Calculated properties

crystal	case	method	remark	result
H⁺ release from C$_{6}$H$_{5}$N$_{3}$ forming C$_{6}$H$_{4}$N$_{3}$⁻ in aqueous medium	ligand, in any protonation state: benzotriazole	ωB97M-V/C-PCM//B3LYP-D4 with no outer waters and a literature proton hydration energy	the same calculation in ωB97M-V/SMD missed its lab check	pKa at 25 °C 10.8
loss of H⁺ from the neutral complex [PtCl(OH)$_{3}$(H$_{2}$O)$_{2}$] to give [PtCl(OH)$_{4}$(H$_{2}$O)]⁻ in water	-	ωB97M-V/SMD//B3LYP-D4 with 12 explicit outer waters plus a DLPNO-CCSD(T) correction found without them	the same calculation in ωB97M-V/SMD missed its lab check; the method's mean absolute error on like measurements is 1.9 log units	pKa at 25 °C 6.5
H⁺ release from C$_{2}$H$_{5}$NO$_{2}$ forming C$_{2}$H$_{4}$NO$_{2}$⁻ in aqueous medium	ligand, in any protonation state: acetohydroxamate	ωB97M-V/SMD//B3LYP-D4 with 12 explicit outer waters	the method's mean absolute error on like measurements is 1.1 log units	pKa at 25 °C 7.6; standard Gibbs energy of reaction at 25 °C 43.1 kJ/mol
aqueous equilibrium [Cu(C2H5O7P2)(H2O)4]⁻ ⇌ [Cu(C2H5O7P2)(OH)(H2O)2]²⁻ + H2O + H⁺	ligand, in any protonation state: 1-hydroxyethane-1,1-diphosphonate	ωB97M-V/SMD//B3LYP-D4 with no outer waters and a literature proton hydration energy	this method missed its lab check; the method's mean absolute error on like measurements is 4.1 log units	pKa at 25 °C 3.3; standard Gibbs energy of reaction at 25 °C 18.9 kJ/mol
the aqueous equilibrium [Ni(H2O)6]²⁺ ⇌ [Ni(OH)(H2O)5]⁺ + H⁺	-	ωB97M-V/C-PCM//B3LYP-D4 with no outer waters and a literature proton hydration energy	the same calculation in ωB97M-V/SMD missed its lab check	pKa at 25 °C 6.5
the aqueous equilibrium [AsCl(OH)2] ⇌ [AsOCl(OH)]⁻ + H⁺	-	LC-ωPBE-D3(BJ)/SMD//B3LYP-D4 with no outer waters and a literature proton hydration energy	the same calculation in ωB97M-V/SMD missed its lab check; the method's mean absolute error on like measurements is 4.1 log units	pKa at 25 °C 10.6
aqueous equilibrium [La(NH3)(H2O)7]³⁺ + H2O ⇌ [La(NH3)(OH)(H2O)7]²⁺ + H⁺	-	PBE0-D3(BJ)/SMD//B3LYP-D4 with no outer waters and a literature proton hydration energy	the same calculation in ωB97M-V/SMD missed its lab check; the method's mean absolute error on like measurements is 4.1 log units	pKa at 25 °C 13.5
reaction [Ta(O$_{2}$)$_{2}$(OH)$_{2}$(H$_{2}$O)]⁻(aq) ⇌ [Ta(O$_{2}$)$_{2}$(OH)$_{3}$]²⁻(aq) + H⁺(aq)	ligand, in any protonation state: peroxide	ωB97M-V/SMD//B3LYP-D4 with 12 explicit outer waters	this method missed its lab check; the method's mean absolute error on like measurements is 1.6 log units	pKa at 25 °C 8.6; standard Gibbs energy of reaction at 25 °C 48.9 kJ/mol